First-principles data

| crystal | case | functional | remark | result |
|---|---|---|---|---|
| Cl on the Al sublattice at the Σ5 (310)[001] symmetric tilt GB of θ-phase CuAl2 | Γ = 1/0.91 atoms/nm² | RPBE | not checked against measurements | ΔW_sep per solute atom (Rice-Wang), as-cleaved solute site, negative for embrittlement -1.79 eV |
| amorphous HfO2 film surface carrying 6.7 fluorine atoms per nm² | top Hf atom (originally bonded to 5 F and 1 O) carrying 4 Br (the surface has 4 F fewer), simulation cell with a 1.19 nm² cross-section parallel to the surface | r²SCAN+rVV10 | a state may be metastable; one patch of a glass that a learned potential made; the surface is metastable, as it has a lower form | QTAIM charge of the Hf atom 2.58 e; Σq_Bader over the ligands -2.51 e; outward displacement of the Hf atom 0.39 Å; smallest bond length linking the hafnium atom to the surface 1.97 Å; number of remaining Hf–surface bonds 3 |